Simulation summary

WTi3CN (Amm2) | DFT (PBEsol) | formation energy per atom -0.89 eV per atom
AlAuO<sub>2</sub> (#33) | DFT (PBEsol) | formation energy per atom -1.62 eV per atom
HgCdMg<sub>3</sub>SeTe<sub>4</sub> (#8) | DFT (PBEsol) | formation energy per atom -0.63 eV per atom
NaYSTe (#160) | PET-MAD-S 1.6 (machine-learned potential) | formation energy per atom -1.81 eV per atom
TiHf<sub>3</sub>N<sub>4</sub>Br<sub>4</sub> (#6) | DFT-LDA (remark: doubtful: it includes the strain energy of another functional's geometry) | formation energy per atom -2.18 eV per atom
Al<sub>4</sub>GaN<sub>5</sub> (#82) | r2SCAN+D3(BJ) (remark: doubtful: it includes the strain energy of another functional's geometry) | formation energy per atom -1.46 eV per atom
rhombohedral Al2BiSe (R-3m, No. 166) | DFT (r2SCAN) | formation energy per atom -0.08 eV per atom
SnAl<sub>3</sub>Ru<sub>4</sub> (#47) | DFT (r2SCAN) | formation energy per atom -0.54 eV per atom
LaSF (R-3m) | PET-MAD-S 1.6 (machine-learned potential) | formation energy per atom -3.39 eV per atom
AlIn<sub>4</sub>Sb<sub>5</sub> (#160) | r2SCAN+rVV10+SOC | formation energy per atom -0.20 eV per atom
GaAlLi<sub>2</sub>I<sub>8</sub> (#5) | PET-OMat-S (machine-learned potential) | formation energy per atom -0.96 eV per atom
SnCuPtMg (#216) | RPA@r2SCAN | formation energy per atom -0.45 eV per atom